DFT results

Within r2SCAN+rVV10, Cr2TiTe4 (C2/m) is found to have a C11 of 95.0 GPa, a C12 of 31.8 GPa, a C13 of 32.1 GPa, a C22 of 108 GPa, a C23 of 41.9 GPa and a C33 of 114 GPa.